formula	space group	theory	volume per atom [Å3/atom]
Zn2(BO3)(OH)	P21, no. 4	DFT-r2SCAN	11.8